Computed values

4H-SiC, carbon–carbon defect pair (C_i–C_i), 4H polytype, charge +1, Cs symmetry, local vibrational mode: the highest of 4, shared by the defect's C and C; r²SCAN; harmonic frequency ω: 1681 cm⁻¹; harmonic wavenumber for ¹²C → ¹³C isotopic substitution at both C sites of the defect: 1623 cm⁻¹; harmonic frequency with one ¹²C atom 1.39 Å from the defect's C replaced by ¹³C: 1674 cm⁻¹